Computed values

[optB88-vdW//r2SCAN+rVV10] model SiOCH: methylated a-SiO2, 2.8 Si-CH3 nm⁻², 1.4 OH nm⁻², reaction OH* + FC6H4NH2 → C6H5FN* + H2O, A = 1.45 nm² per cell (remark: not checked against measurements; one patch of a glass that a learned potential made; the slab may have a lower form): reaction energy (from the separated reactants to the adsorbed products) = -0.39 eV, reaction energy (from the separated reactants to the separated products) = 0.04 eV, desorption energy of the gaseous product = 0.43 eV
[optB88-vdW//rev-vdW-DF2] reaction AlH2(Cp)* → AlH(Cp)* + H* on Al-terminated Al3Ti(110) (remark: this method puts whole depositions too far uphill): reaction energy (each species adsorbed separately) = 0.17 eV
[optB88-vdW//rev-vdW-DF2] reaction CH3C* → CH3* + C* on Sc/Si-terminated ScSi(010) (axes c < a < b) (remark: not checked against measurements; the program warned about an electronic state): reaction energy (each species adsorbed separately) = 0.36 eV
[rev-vdW-DF2] surface reaction IrH(PF3)4* + H* ⟶ Ir(PF3)4* + H2* on the Al/Ir-terminated IrAl(110) slab (remark: this method puts whole depositions too far uphill): reaction energy (each species adsorbed separately) = 0.00 eV
[r2SCAN+rVV10//rev-vdW-DF2] O atom transfer from adsorbed RuO3 to the Al-terminated RuAl(100) surface, leaving RuO2* (remark: this method puts whole depositions too far uphill): reaction energy (each species adsorbed separately) = -1.06 eV
[RPBE//rev-vdW-DF2] the reaction Co(CH3NC(CH2)NCH3)* → Co* + CH3NC(CH2)NCH3* on Si-terminated CoSi2(111) (remark: this method puts whole depositions too far uphill): reaction energy (each species adsorbed separately) = -0.40 eV
[r2SCAN+rVV10//rev-vdW-DF2] the reaction CCHCC* → CHC* + C2* on Mo(110) (remark: not checked against measurements): reaction energy (each species adsorbed separately) = -1.19 eV
[RPBE//rev-vdW-DF2] bond scission of adsorbed HCO that gives CO* and H* on iridium (211) (remark: not checked against measurements): reaction energy (each species adsorbed separately) = -1.25 eV
[optB88-vdW//rev-vdW-DF2] conversion of surface-bound WCl6 and AlH2 into surface-bound WCl5 and AlH2Cl on W(110) (remark: this method puts whole depositions too far uphill): reaction energy (each species adsorbed separately) = -3.80 eV
[RPBE//rev-vdW-DF2] the reaction CH3C(O)CHC(CH2)O* → CH2C(O)CHC(CH2)O* + H* on Rh(111) (remark: not checked against measurements): reaction energy (each species adsorbed separately) = -0.12 eV
[optB88-vdW//rev-vdW-DF2] surface reaction P2(ads) → 2 P(ads) on Si-terminated MoSi2(112) (tetragonal phase) (remark: not checked against measurements; the surface itself rearranges): reaction energy (each species adsorbed separately) = -0.26 eV
[RPBE//rev-vdW-DF2] reaction cyclo[C(CH3)CH2CH2CHCH]* → MeCpH* + H* on Al/Sc-terminated Al3Sc(111), MeCpH: 1-methylcyclopentadiene (remark: not checked against measurements): reaction energy (each species adsorbed separately) = 0.13 eV